Computed values

| formula | case | method | remark | oxygen-17 quadrupolar coupling C_Q [MHz] | EFG tensor asymmetry |
|---|---|---|---|---|---|
| a-InGaZnO4 (cooling rate 3 K/ps) | O atom (bonded to 1 Ga and 2 Zn; to 2 Ga and 2 Zn without the defect; 2.97 Å from the defect) at interstitial H (charge +1; as a hydroxyl; nearest metals In at 2.6 Å, Zn at 2.6 Å, In at 2.6 Å, Ga at 2.7 Å and Zn at 2.9 Å) | DFT-r2SCAN | such values missed their lab check; a learned potential made the glass; includes a lasting rearrangement of the glass | 3.18 | 0.55 |